Calculated properties

We ran hybrid DFT (HSE06) on Na4GaCl5 (No. 12) (-1% biaxial strain in the (001) plane) and found that its lattice constant a is 13.39 Å, its lattice constant b is 4.000 Å, its lattice constant c is 10.07 Å, its density is 2.398 g/cm³, its mean distance to the nearest neighbour is 2.823 Å and its shortest distance from Cl to its first shell of neighbours is 2.785 Å.
We ran HSE06+D3 on C6H9N3Se2 (No. 4) and found that its volume is 13 Å³/atom.
When BaTiSe3 (P63/mmc) is calculated with DFT (r2SCAN), the lattice constant a is 7.083 Å, the lattice constant c is 6.055 Å, the density is 5.328 g/cm³, the mean distance to the nearest neighbour is 2.755 Å, the shortest distance from Ba to its first shell of neighbours is 3.542 Å and the longest distance from Ba to its first shell of neighbours is 3.644 Å. When it is measured, a = 7.054, c = 6.033 Å (2H-BaNiO3 type).
We ran hybrid DFT (HSE06) on LaTlS2 (No. 166) (P2/m order with 50% unlike pairs) and found that its computed band gap is 2.7 eV.
We ran DFT (r2SCAN) on In2Al4P3As3 (P3m1) and found that its volume is 23 Å³/atom.
When C2H6Zn (P21/c) (at 3 GPa) is calculated with PBEsol+D3(BJ), the volume is 7 Å³/atom.
We ran DFT (PBEsol) on Cd2Be4Se3Te3 (No. 156) and found that its bulk modulus is 57 GPa.
When NiAl2 (No. 12) (-1.5% biaxial strain in the (100) plane) is calculated with EAM (force field), the volume is 13 Å³/atom.